Q: What does r2SCAN give for a Zn atom (bonded to 5 O; to 4 O without the defect; 3.00 Å from the defect) at an O vacancy (charge 0; the missing O was bonded to 2 Ga and 1 Zn; nearest metals Ga at 1.3 Å, Ga at 1.3 Å, Zn at 3.0 Å, Zn at 3.0 Å and Zn at 3.5 Å) in amorphous In-Ga-Zn oxide (In:Ga:Zn = 1:3:6) (remark: such values missed their lab check; a learned potential made the glass; includes a lasting rearrangement of the glass)?
A: The electric quadrupole interaction constant C_Q(⁶⁷Zn) is 17.8 MHz and the asymmetry η_Q of the quadrupole coupling tensor is 0.33.

Task: estimate the r2SCAN result for a Zn atom (bonded to 4 O; 3.35 Å from the defect) at an O vacancy holding two H (charge +2; as one H on metal and a hydroxyl; the missing O was bonded to 1 In and 2 Ga; nearest metals Ga at 2.0 Å, In at 2.0 Å, Ga at 2.5 Å, Zn at 3.5 Å and Ga at 3.5 Å) in In-Ga-Zn oxide (amorphous, 2:3:1 metal atomic ratio) (remark: such values missed their lab check; a learned potential made the glass).
Answer: electric quadrupole interaction constant C_Q(⁶⁷Zn) -21.0 MHz and asymmetry η_Q of the quadrupole coupling tensor 0.61

Q: What does HSE06 on r2SCAN geometries give for a Zn atom (neighbours O at 1.88, 1.92, 1.97 and 2.00 Å; nearest metal Ga at 3.00 Å; 2.52 Å from the defect) at interstitial H (charge +1; as a hydroxyl; nearest metals Ga at 2.5 Å, Ga at 2.5 Å, Zn at 2.5 Å, Zn at 2.5 Å and Ga at 2.6 Å) in amorphous Ga-Zn oxide (Ga:Zn = 5:1) (remark: such values missed their lab check; a learned potential made the glass; includes a lasting rearrangement of the glass)?
A: The electric quadrupole interaction constant C_Q(⁶⁷Zn) is 18.9 MHz and the asymmetry η_Q of the quadrupole coupling tensor is 0.17.

Q: What does LAK on r2SCAN geometries give for a Zn atom (bonded to 4 O at 1.93 to 2.04 Å) (the higher in coupling of 2 such) in gallium zinc oxide (amorphous, 1 Ga per 5 Zn) (defect-free, quenched sample 2) (remark: such values missed their lab check; a learned potential made the glass)?
A: The electric quadrupole interaction constant C_Q(⁶⁷Zn) is 23.0 MHz.